Computed values

According to HSE06 ΔSCF on r2SCAN+rVV10 geometries, a Cl atom (in AlCl2; bonded to Al, and to Hf of the surface; accepting an H bond from O) of reacted AlCl3 (split into AlCl2 (on Hf and O) and Cl (on Hf)) on HfO2(001) (monoclinic, hydroxylated, bridging OH at 7.6 nm⁻²) (adsorbed at a surface density of 0.95 × 10¹⁴ per cm²) (remark: not checked against measurements; other products may be lower) has a core-level Cl 2p3/2 binding-energy shift (relative to Cl bonded to Al in gaseous AlCl3) of -2.52 eV.